t-HfO2 (110) slab in vacuum (P42/nmc, 7 cation layers), Miller indices referred to a 3.6 × 3.6 × 5.2 Å cell, clean surface, symmetry-constrained by r2SCAN+rVV10 (remark: not checked against measurements; keeps its phase only while its symmetry is held) → surface stress along the cell's 5.04 Å edge (positive if tensile) 4.48 N/m, surface stress perpendicular to the cell's 5.04 Å edge (positive if tensile) 7.79 N/m, magnitude of the shear surface stress along the cell's 5.04 Å edge 6.66 N/m
a free-standing (001) film of 4 cation layers cut from polar orthorhombic (Pca21) Hf0.5Zr0.5O2, polar axis c, Hf and Zr in alternate planes, with 1 × (F⁻ added on the positive face and O replaced by F on the negative face) per 26 Å² cell by r2SCAN+rVV10 (remark: not checked against measurements) → surface stress along the cell's 5.04 Å edge (positive if tensile) 1.54 N/m, surface stress perpendicular to the cell's 5.04 Å edge (positive if tensile) -0.61 N/m, magnitude of the shear surface stress along the cell's 5.04 Å edge 2.12 N/m